TiC in Fm-3m, Os migration by the interstitial mechanism / r2SCAN / Bader charge of Os in the lowest-energy configuration -0.48 e / magnetic moment of Os in the lowest-energy state 0 μB / relaxation volume Ω$_{rel}$ of the lowest-energy state 22.4 Å³ / nearest osmium-carbon separation in the lowest-energy state 2.18 angstrom / nearest osmium-titanium separation in the lowest-energy state 2.25 angstrom
NbSi2 in P6222, Os migration by the interstitial mechanism / r2SCAN / Bader charge of Os in the lowest-energy configuration -2.96 e / magnetic moment of Os in the lowest-energy state 0 μB / relaxation volume Ω$_{rel}$ of the lowest-energy state 22.9 Å³ / nearest osmium-silicon separation in the lowest-energy state 2.23 angstrom / nearest osmium-niobium separation in the lowest-energy state 2.73 angstrom
TiSi$_{2}$ in Cmcm, orthorhombic, $\mathrm{Os_{i}}$ defect / r2SCAN / q$_{Bader}$(Os) -3.51 e / local magnetic moment on Os 0 μB / V$_{rel}$ 27.9 Å³ / closest Os-Si contact 2.22 angstrom / closest Os-Ti contact 2.78 angstrom
Ta$_{4}$N$_{3}$ in I4/mmm, tetragonal, interstitial Os diffusion, rock-salt (B1) derivative with ordered vacancies / r2SCAN / Bader charge of Os in the lowest-energy configuration -1.51 e / magnetic moment of Os in the lowest-energy state 0 μB / relaxation volume Ω$_{rel}$ of the lowest-energy state 18.7 Å³ / nearest osmium-tantalum separation in the lowest-energy state 2.32 angstrom
CuAl$_{2}$ in I4/mcm, tetragonal, Os diffusing by the vacancy mechanism, replacing aluminum, with an aluminum-site vacancy as its partner / r2SCAN / Bader charge of Os in the lowest-energy configuration -2.60 e / magnetic moment of Os in the lowest-energy state 0 μB / relaxation volume Ω$_{rel}$ of the lowest-energy state -9.0 Å³ / nearest osmium-aluminum separation in the lowest-energy state 2.47 angstrom / nearest osmium-copper separation in the lowest-energy state 2.71 angstrom